First-principles data

Q: What does mBEEF give for WMoS$_{6}$ (tungsten molybdenum sulfide) (P3m1, No. 156)?
A: The calculated energy band gap is 0.1 eV.

Task: estimate the DFT-HSE06 result for PdCo2Pt5Ni2 (P2/m) (+2% uniaxial strain along [100]).
Answer: calculated energy band gap 0.0 eV

Q: What does WC give for CuWS$_{4}$ (copper tungsten sulfide) (P2/c, No. 13) (P = 2 GPa)?
A: The calculated energy band gap is 0.0 eV.

Q: What does mBEEF give for UCr4C4 (I4/m)?
A: The calculated energy band gap is 0.0 eV.